Q: What does r2SCAN+rVV10 give for a surface Hf atom (bonded to 6 O, and to O of the adsorbate; 1.9 Å below the adsorbate-free surface's top heavy atom) beside intact adsorbed acetic acid on HfO₂(1̄11) (monoclinic, hydroxylated, 2.3 terminal OH + 2.3 bridging OH + 2.3 H₂O per nm²) (adsorbed at an areal density of 0.76/nm²) (remark: at best metastable, as a reacted form is lower)?
A: The shortest bond length Hf-O is 2.05 Å, the longest bond length Hf-O is 2.29 Å and the bond length Hf-O (to the adsorbate) is 2.26 Å.